Simulation summary

Within r2SCAN, the intermetallic BaIrRhCu (11-20) surface in R3m (6.5-Å-thick slab) is found to have a density of states N(E) averaged over approximately EF ± 0.2 eV of 0.720 states/eV per atom, a near-EF spin polarization of -13.19 % and a largest local spin magnetic moment μ_spin of 0.526 Bohr magnetons.

Within MACE-MPA-0 (machine-learned potential), CsScMnBr6 in P312 is found to have a K0 of 15 GPa.